First-principles data

According to r2SCAN, B at the Σ3 (112)[1-10] symmetric tilt grain boundary of bcc Mo (on a Mo site at a distance of 1.4 Å from the grain boundary plane, 1 solute atom per 0.73 nm² of boundary) (remark: this method missed its lab check) has an E_seg vs. interstitial solute in bulk Mo (E_seg < 0: segregation favored) of -0.23 eV.